Calculated properties

1. gaseous Ti(NH2)2(NMe2)⁻, singlet, anion of: diamido(dimethylamido)titanium: ωB97M-V//ωB97X-D3(BJ) (remark: a ground state's spin is unsure; spin-contaminated; the ion is at best metastable) singlet–triplet electronic energy gap (ET − ES) 0.01 eV
2. gaseous Sb(SiH3)2⁺, singlet, cation of: bis(silyl)antimony: r2SCAN-D4//ωB97X-D3(BJ) singlet–triplet electronic energy gap (ET − ES) 0.06 eV
3. gaseous Ta(NtBu)Br2⁻, singlet, anion of: dibromo(tert-butylimido)tantalum: B2GP-PLYP-D3(BJ)//ωB97X-D3(BJ) (remark: a ground state's spin is unsure) singlet–triplet electronic energy gap (ET − ES) 0.18 eV
4. gaseous OsO2Cl⁺, singlet, cation of: chlorodioxoosmium: PBE0-D3(BJ)//ωB97X-D3(BJ) singlet–triplet electronic energy gap (ET − ES) 0.41 eV
5. gaseous La(iPr-fmd)2⁻, singlet, anion of: bis(N,N'-diisopropylformamidinato)lanthanum: ωB97M-V//ωB97X-D3(BJ) singlet–triplet electronic energy gap (ET − ES) 0.54 eV
6. gaseous RhClBr2, name: dibromochlororhodium: PBE0-D3(BJ)//ωB97X-D3(BJ) (remark: a ground state's spin is unsure) singlet–triplet electronic energy gap (ET − ES) -0.12 eV, electronic energy of the quintet relative to the singlet 0.14 eV
7. gaseous Mo(MeCp)(CO)2⁻, singlet, anion of: dicarbonyl(methylcyclopentadienyl)molybdenum: B2GP-PLYP-D3(BJ)//ωB97X-D3(BJ) singlet–triplet electronic energy gap (ET − ES) 0.43 eV
8. gaseous LaCp, name: (cyclopentadienyl)lanthanum: ωB97M-V//ωB97X-D3(BJ) (remark: a ground state's spin is unsure; spin-contaminated) singlet–triplet electronic energy gap (ET − ES) 0.10 eV
9. gaseous Mo(CO)2(NO)⁻, singlet, anion of: dicarbonyl(nitrosyl)molybdenum: B2GP-PLYP-D3(BJ)//ωB97X-D3(BJ) singlet–triplet electronic energy gap (ET − ES) 0.98 eV
10. gaseous CrO2Br⁺, singlet, cation of: bromodioxochromium: PBE0-D3(BJ)//ωB97X-D3(BJ) (remark: a ground state's spin is unsure) singlet–triplet electronic energy gap (ET − ES) 0.09 eV
11. gaseous MoCp2Br⁺, singlet, cation of: bromobis(cyclopentadienyl)molybdenum: B2GP-PLYP-D3(BJ)//ωB97X-D3(BJ) (remark: a ground state's spin is unsure) singlet–triplet electronic energy gap (ET − ES) 0.22 eV
12. gaseous RuO2F2, name: difluorodioxoruthenium: PBE0-D3(BJ)//ωB97X-D3(BJ) singlet–triplet electronic energy gap (ET − ES) 0.12 eV
13. gaseous TaCl2(NMe2), name: dichloro(dimethylamido)tantalum: PBE0-D3(BJ)//ωB97X-D3(BJ) (remark: a ground state's spin is unsure) singlet–triplet electronic energy gap (ET − ES) -0.02 eV
14. gaseous RuOCl⁺, singlet, cation of: chlorooxoruthenium: B2GP-PLYP-D3(BJ)//ωB97X-D3(BJ) singlet–triplet electronic energy gap (ET − ES) 0.57 eV, electronic energy of the quintet relative to the singlet 0.87 eV
15. gaseous Ir(NH2)2⁻, singlet, anion of: diamidoiridium: ωB97M-V//ωB97X-D3(BJ) singlet–triplet electronic energy gap (ET − ES) 0.22 eV
16. gaseous Ru(allyl)⁻, singlet, anion of: (allyl)ruthenium: PBE0-D3(BJ)//ωB97X-D3(BJ) (remark: a ground state's spin is unsure; lacks the spin-orbit correction) singlet–triplet electronic energy gap (ET − ES) 0.01 eV, electronic energy of the quintet relative to the singlet 0.35 eV
17. gaseous RhCl2Br, name: bromodichlororhodium: r2SCAN-D4//ωB97X-D3(BJ) (remark: a ground state's spin is unsure) singlet–triplet electronic energy gap (ET − ES) -0.27 eV, electronic energy of the quintet relative to the singlet -0.03 eV
18. gaseous ZrCl2(OtBu)⁻, singlet, anion of: (tert-butoxo)dichlorozirconium: ωB97M-V//ωB97X-D3(BJ) singlet–triplet electronic energy gap (ET − ES) 0.28 eV
19. gaseous IrH2F2⁻, singlet, anion of: difluorodihydridoiridium: ωB97M-V//ωB97X-D3(BJ) singlet–triplet electronic energy gap (ET − ES) 0.37 eV
20. gaseous CBrI, name: bromoiodomethylene: r2SCAN-D4//ωB97X-D3(BJ) singlet–triplet electronic energy gap (ET − ES) 0.29 eV
21. gaseous HfCl2I⁻, singlet, anion of: dichloroiodohafnium: B2GP-PLYP-D3(BJ)//ωB97X-D3(BJ) singlet–triplet electronic energy gap (ET − ES) 0.36 eV
22. gaseous TaCl3(OMe)⁻, singlet, anion of: trichloro(methoxo)tantalum: r2SCAN-D4//ωB97X-D3(BJ) singlet–triplet electronic energy gap (ET − ES) 0.19 eV
23. gaseous Ru(CO)2(PMe3), name: dicarbonyl(trimethylphosphine)ruthenium: ωB97M-V//ωB97X-D3(BJ) singlet–triplet electronic energy gap (ET − ES) 0.38 eV
24. gaseous W(OH)3⁺, singlet, cation of: trihydroxotungsten: r2SCAN-D4//ωB97X-D3(BJ) singlet–triplet electronic energy gap (ET − ES) 0.19 eV
25. gaseous Ru(NMe2)3⁺, singlet, cation of: tris(dimethylamido)ruthenium: B2GP-PLYP-D3(BJ)//ωB97X-D3(BJ) singlet–triplet electronic energy gap (ET − ES) 0.58 eV
26. gaseous AsCl2⁻, singlet, anion of: arsenic dichloride: PBE0-D3(BJ)//ωB97X-D3(BJ) (remark: a ground state's spin is unsure) singlet–triplet electronic energy gap (ET − ES) 0.01 eV
27. gaseous IrMeCl3⁻, singlet, anion of: trichloro(methyl)iridium: B2GP-PLYP-D3(BJ)//ωB97X-D3(BJ) (remark: a ground state's spin is unsure) singlet–triplet electronic energy gap (ET − ES) 0.13 eV
28. gaseous AsFCl⁻, singlet, anion of: chlorofluoroarsenic: r2SCAN-D4//ωB97X-D3(BJ) singlet–triplet electronic energy gap (ET − ES) 0.02 eV
29. gaseous IrMeF⁺, singlet, rearranged, cation of: fluoro(methyl)iridium: B2GP-PLYP-D3(BJ)//ωB97X-D3(BJ) singlet–triplet electronic energy gap (ET − ES) 1.00 eV
30. gaseous Ir(C2H4)(CO)⁺, singlet, cation of: carbonyl(ethylene)iridium: B2GP-PLYP-D3(BJ)//ωB97X-D3(BJ) singlet–triplet electronic energy gap (ET − ES) 0.65 eV
31. gaseous Hf(EtCp)⁺, singlet, cation of: (ethylcyclopentadienyl)hafnium: PBE0-D3(BJ)//ωB97X-D3(BJ) (remark: a ground state's spin is unsure) singlet–triplet electronic energy gap (ET − ES) -0.04 eV
32. gaseous P(vinyl), name: vinylphosphorus: B2GP-PLYP-D3(BJ)//ωB97X-D3(BJ) singlet–triplet electronic energy gap (ET − ES) 0.32 eV